DFT results

We ran B2GP-PLYP-D3(BJ)//ωB97X-D3(BJ) on the gas-phase dissociation RuCl2Br2 → RuCl2Br + Br (remark: not checked against measurements) and found that its 0 K bond dissociation energy is 2.26 eV. When the reaction O-H* + SiPh(OMe)3 → O-SiPh(OMe)2* + MeOH (SiPh(OMe)3 = trimethoxy(phenyl)silane) on a-HfO2 with an OH site density of 6.7 sites/nm² (cell footprint 1.19 nm²) is calculated with rev-vdW-DF2//r2SCAN+rVV10 (remark: not checked against measurements; one patch of a glass that a learned potential made), the reaction energy to the adsorbed products, relative to the separated reactants is -1.06 eV, the reaction energy to the fully separated products, referenced to the separated reactants is -0.49 eV and the energy cost of desorbing the volatile by-product is 0.57 eV. When the dissociation of adsorbed CH3CH2CH3 into adsorbed CH3CHCH3 and H on the Co/Si-terminated CoSi(100) surface is calculated with rev-vdW-DF2, the C–H distance in the transition state, breaking bond is 1.72 angstrom, the abs(ν_imag) at the TS, rigid slab is 565 cm^-1, the total net Bader charge of the adsorbed species in the TS geometry is -0.28 e and the zero-point energy correction to the forward activation energy is -0.11 eV. When reacted F2 (split into 2 × F (on Ta)) on distorted, bare (100) slab of cubic TaN (adsorbed at a surface density of 0.65 × 10¹⁴ per cm²) is calculated with r2SCAN on r2SCAN+rVV10 geometries (remark: the thin slab distorts; the surface is metastable, as it has a lower form; other products may be lower), the work function with the adsorbate present is 3.81 eV. When CHF3 on a free-standing MoS2 monolayer (adsorbed as the whole molecule, 0.72 per square nanometre) is calculated with r2SCAN+rVV10, the minimum nonbonded H(ads)···S(surf) distance is 3.08 angstrom, the largest change in d(C–F) from the free to the adsorbed molecule is 0.002 angstrom and the largest change in d(C–H) from the free to the adsorbed molecule is 0.001 angstrom. When an O atom (neighbours Ga at 1.83 Å (which has 4 O), Ga at 1.87 Å (4 O), Ga at 1.92 Å (5 O)) in amorphous form of Ga2O3 (no defects, quench #2, broadening = 1 eV, energy calibrated to expt. ZnO peak) is calculated with r2SCAN with a full core hole (remark: not checked against measurements; a learned potential made the glass), the X-ray absorption cross-section σ at O K-edge peak 1 of 4 is 1.01 Mb, the maximum cross-section σ_max of O K-edge absorption peak 2 of 4 is 0.92 Mb, the O K-edge XANES peak cross-section (peak 3 of 4) is 0.76 Mb and the maximum cross-section of the 4th of 4 peaks in the O K-edge absorption spectrum is 0.76 Mb. When Ga substituting for N in free-standing single-layer h-BN is calculated with r2SCAN+rVV10 + spin-orbit coupling (remark: such values missed their lab check), the ε(0/+) − E_v is 1.07 eV, the (+1/0) charge transition level relative to the vacuum level is -4.97 eV, the acceptor ionization energy (−/0) is 3.90 eV and the (0/-1) charge transition level relative to the vacuum level is -2.14 eV. We ran optB88-vdW//r2SCAN+rVV10 on Mo(CO)6 adsorbed on a full inhibitor layer of methanethiol (bound by MeSH + OH* → CH3S* + H2O; 4.5 per nm²) on amorphous Al2O3 with 7.2 OH per nm² (1.11 nm² cell) (remark: not checked against measurements; includes a rearrangement of the surface; one patch of a glass that a learned potential made; the slab has a lower form) and found that its molecular ΔE_ads (negative for binding) is -0.82 eV. We ran optB88-vdW//rev-vdW-DF2 on the reaction Ru(C6H6)(chd)* → Ru(chd)* + C6H6* on Ru(0001) (chd: 1,3-cyclohexadiene) (remark: this method puts whole depositions too far uphill) and found that its ΔE_rxn (species adsorbed separately) is -2.51 eV. We ran PBE0-D3(BJ)//ωB97X-D3(BJ) on dissociative electron attachment to gas-phase S(O)H yielding SO⁻ + H (remark: not checked against measurements) and found that its reaction threshold energy from thermochemistry at 0 K is 1.38 eV. When gaseous FeCpCl(CO) (name: carbonylchloro(cyclopentadienyl)iron) is calculated with ωB97M-V without VV10//ωB97X-D3(BJ) (remark: a ground state's spin is unsure), the molecular dipole moment is 4.38 D. When the gas-phase ion-pair formation e⁻ + AlEt → Al⁺ + C2H5⁻ + e⁻ is calculated with CCSD(T)//ωB97X-D3(BJ) (remark: not checked against measurements), the reaction threshold energy from thermochemistry at 0 K is 8.96 eV.